Computed values

reduced-density amorphous InGaZnO$_{4}$ (ρ = 5.24 g cm⁻³), O atom (neighbours Ga at 1.84 Å (which has 4 O), Zn at 1.91 Å (4 O), Zn at 1.97 Å (5 O), In at 2.63 Å (4 O); H at 2.05 Å; 2.05 Å from the defect) at an O vacancy with one H 3.1 Å away (charge -1; as H on metal; the missing O was bonded to 1 In, 2 Ga and 1 Zn; the metals nearest to the vacant site are Zn at 1.6 Å, In at 2.0 Å, Ga at 2.3 Å, In at 3.2 Å and Ga at 3.4 Å) by DFT (r2SCAN) (remark: not checked against measurements; a learned potential made the glass; it may ionize in a larger cell; metals trap two of the electrons, and in HSE06 such forms are almost never as stable as charge +1; without the cell's charged background, about 0.2 eV higher per unit of positive charge; with the core hole its sign may differ) -> initial-state O 1s core-level binding energy shift relative to the O average in the defect-free film -0.36 eV, initial-state O 1s core-level shift (CLS) from the same atom's binding energy in the pristine structure -1.07 eV